Calculated properties

At the HSEsol level, the (001) face of MoSi<sub>6</sub>W<sub>2</sub> [C222, orthorhombic] (19.8 Å thick) shows a computed band gap of 0.00 eV.
At the DFT-r2SCAN level, NbSSe [P-3m1] (remark: doubtful) shows a density of states within about 0.4 eV of the Fermi level of 0.680 states/eV per atom.
At the DFT-PBEsol level, a neutral Se vacancy defect (VSe) (site 1 of 2) in ordered PbSe<sub>0.75</sub>Te<sub>0.25</sub> [R-3m, rhombohedral] (32 atoms per supercell) (remark: doubtful) shows a net spin moment of the cell of 0.187 μB and a largest spin moment on one atom of 0.013 μB.
At the DFT-PBEsol level, N substituting for O (next to 3 Sn) in Zn2Sn3O8 [P63mc] (1 in 16) (remark: doubtful) shows a computed widest gap near the Fermi level of 0.484 eV.